First-principles data

With transition-state theory on rev-vdW-DF2//r2SCAN+rVV10, we obtain for aniline adsorbed on Cu (111), bare (A = 0.88 nm² per cell) (remark: this method missed its lab check on desorption) a molecular desorption activation energy from the local Arrhenius slope at 250 °C of 0.76 eV, a log10 of the rate coefficient for molecular desorption in s⁻¹ at 150 °C of 8.1, a log10 of the rate coefficient for molecular desorption in s⁻¹ at 250 °C of 9.8, a log10 of the rate coefficient for molecular desorption in s⁻¹ at 350 °C of 11.0 and a log10 of the rate coefficient for molecular desorption in s⁻¹ at 450 °C of 11.8.
With PBEsol ΔSCF on r2SCAN+rVV10 geometries, we obtain for an O atom (bonded to C; one of 4 alike) of intact adsorbed Cr(CO)6 on bare Si(100) slab with p(2×2) dimer buckling (adsorption density 0.85 nm⁻²) (remark: its lab check passed, but had no case like this; less sure, as electrons probably drifted into a level that the hole pulls down) an O 1s BE (vs. E_vac of the adsorbate-free surface, one-point calibration to experiment) of 538.52 eV.
With r2SCAN, we obtain for LiTaO3 in R3c (LiNbO3-type structure, in tension along [0001], other stresses relaxed) a minimum eigenvalue of the acoustic tensor at 10% tensile strain of 30.6 GPa and a minimum eigenvalue of the acoustic tensor at 12.5% tensile strain of 9.0 GPa.
With PBEsol, we obtain for wurtzite AlN with Zn on 4.17% of the cation sites and Ti on 4.17% of the cation sites (stress-free, one quasi-random Al44Zn2Ti2N48 cell, single domain) (remark: not checked against measurements) a piezoelectric tensor component e33 of 1.62 C/m2, a piezoelectric tensor component e31 of -0.61 C/m2, a piezoelectric tensor component e15 of -0.31 C/m2 and an effective piezoelectric stress coefficient e31,f of a clamped film of -1.16 C/m2.
Calculations on C on Si's site next to Mg on Si's site in α-quartz SiO2 in P3221 (charge -1, C1 symmetry, atom: the defect's C, with 3 O as neighbours) with r2SCAN yield a maximum eigenvalue of the atom's 3×3 on-site Hessian block (all other atoms frozen) of 92.3 eV/Å², an on-site force constant along the intermediate principal axis (all other atoms fixed) of 58.5 eV/Å² and a smallest eigenvalue of the on-site force-constant matrix with all other atoms held fixed of 21.9 eV/Å².
Calculations on an O atom (bonded to 2 Ga and 1 Zn at 1.85 to 1.98 Å) (the lower in coupling of 2 such) in a-InGaZnO (In:Ga:Zn = 1:3:2) (non-defective cell, melt-quench realization 1) with HSE06 on r2SCAN geometries (remark: such values missed their lab check; a learned potential made the glass) yield a ¹⁷O C_Q of 4.42 MHz.
Calculations on monoclinic (P21/c) ZrO2 with Ce on 6.25% of the cation sites (clamped to the polar phase's (001) plane at -1% biaxial strain, in its own lowest orientation, one quasi-random Zr30Ce2O64 cell) with PBEsol (remark: not checked against measurements) yield a mean static k value at fixed strain of 20.9, an out-of-plane static dielectric constant (constant strain, long axis parallel to the film normal, twofold axis perpendicular to it) of 17.6, an ε∞ (mean) of 5.47, a lowest principal clamped static permittivity ε^S of 17.4, an ε2^S (static, ε1^S ≤ ε2^S ≤ ε3^S, principal values) of 22.0 and a greatest principal value of the static relative permittivity tensor at zero strain change of 23.2.
Calculations on polar orthorhombic (Pca21) HfO2 with Sc on 6.25% of the cation sites and compensating vacancies on 1.56% of the O sites ((111) film at -3% biaxial strain, one quasi-random Hf30Sc2O63 cell) with r2SCAN+rVV10 yield an average Born effective charge of Sc of 3.91 e, an average Born effective charge of Hf of 5.18 e and an average Born effective charge of O of -2.59 e.